Q: What does Stillinger-Weber (force field) give for ordered HgSe0.2Te0.8 (Cm)?
A: The K0 is 44 GPa.

Task: estimate the MS2 result for a two-dimensional (2D) nanosheet of TiMoSe4.
Answer: theoretical band gap 0.00 eV

Task: estimate the r2SCAN result for the (10-10) face of Y2CO (R-3m) (5.0 Å film).
Answer: surface energy γ 2.04 J/m²

Q: What does r2SCAN give for the (110) face of rock salt MgTe (8.4 Å film)?
A: The CBM depth below vacuum is 3.72 eV.